First-principles data

Compound  Symmetry  System  Method  Remark  Result
Au2CdGePt2  P-6m2, No. 187  -  DFT (r2SCAN)  -  density of states within about 0.2 eV of the Fermi level 0.371 states/eV per atom
TiWN2  R-3m  at 3 GPa  DFT (PBE)  -  density of states within about 0.2 eV of the Fermi level 0.536 states/eV per atom
GeMoPd  P4/nmm, No. 129  -  DFT (PBEsol)  -  density of states within about 0.2 eV of the Fermi level 0.605 states/eV per atom
body-centered cubic Nb  -  -  LDA+SOC  -  density of states within about 0.2 eV of the Fermi level 1.556 states/eV per atom; mean Fermi velocity 5.482 10⁵ m/s
Fe4Ni  R-3m, No. 166  at a pressure of 6 GPa  DFT (PBEsol)  -  density of states within about 0.2 eV of the Fermi level 1.643 states/eV per atom; spin polarisation near the Fermi level -6.10 %; largest spin moment on one atom 1.847 μB
3R-NbS2  -  -  DFT-LDA  -  density of states within about 0.2 eV of the Fermi level 0.838 states/eV per atom; mean Fermi velocity 2.636 10⁵ m/s; shear modulus (Hill average) 32.39 GPa; Young's modulus (Hill average) 82.75 GPa; elastic constant C11 193.8 GPa; elastic constant C12 67.33 GPa
AsGa  Fm-3m, No. 225  using the InAs cell parameters  DFT (PBE)  -  density of states within about 0.2 eV of the Fermi level 0.725 states/eV per atom; mean Fermi velocity 8.198 10⁵ m/s
Pt3SSe5  R3, No. 146  -  r2SCAN+rVV10  doubtful  density of states within about 0.2 eV of the Fermi level 0.158 states/eV per atom